## cyclo[CCHCHCHCHCH] adsorbed on Pt(111)
rev-vdW-DF2 results
shortest adsorbate-to-substrate C–Pt bond distance: 1.97 angstrom
longest C-C bond length in the adsorbate: 1.47 angstrom